compound	system	method	remark	result
O vacancy in the interfacial region of orthorhombic HfO2(100) on amorphous SiO2	distance into orthorhombic HfO2 from interface 1: 4.5 Å, site with 3 Hf bonds	TASK	one site in one model; the same calculation in HSE06 missed its lab check	thermodynamic transition level (+1/0) with respect to the valence band maximum of orthorhombic HfO2 3.91 eV; thermodynamic transition level (0/-2) with respect to the valence band maximum of orthorhombic HfO2 4.99 eV
an O vacancy near the interface of orthorhombic HfO2(100) on amorphous Al2O3	5.1 Å into the amorphous Al2O3 from interface 2, at a site bonded to 3 Al	r2SCAN	one site in one model; a metastable level in HSE06; the same calculation in HSE06 missed its lab check	thermodynamic transition level (+1/0) with respect to the valence band maximum of orthorhombic HfO2 2.53 eV